DFT results

r2SCAN run on 4H-SiC (P63mc) with Sb on 2.08% of the C sites (1.0×10²¹ cm⁻³), periodic array of neutral dopants, site beside 4 Si (hexagonal), at the undoped r2SCAN lattice, site symmetry 3m, no spin-orbit coupling (remark: not checked against measurements; another form is close in energy, and other methods may prefer it) finished: shift of the valence band edge on doping (aligned at the host's cores) = 0.249 eV, spectral weight kept by the valence band edge = 62 %, share of the valence band edge on Sb = 21 %, shift of the conduction band edge on doping (aligned at the host's cores) = -0.108 eV, spectral weight kept by the conduction band edge = 97 %, share of the conduction band edge on Sb = 3.6 %
r2SCAN run on 3C-silicon carbide in F-43m, Zn substitutional on Si, in its lowest form at each charge (remark: not checked against measurements) finished: lowest principal value of the elastic dipole (positive if it expands the crystal) (charge -1, Fermi level at the valence band top) = 2.6 eV, middle principal value of the elastic dipole (positive if it expands the crystal) (charge -1, Fermi level at the valence band top) = 9.5 eV, highest principal value of the elastic dipole (positive if it expands the crystal) (charge -1, Fermi level at the valence band top) = 9.5 eV